Simulation summary

Within r²SCAN, the HfLaGe3(11-20) surface in P6_3/mmc (12.8 Å slab) is found to have a surface energy per unit area of 1.34 J/m2.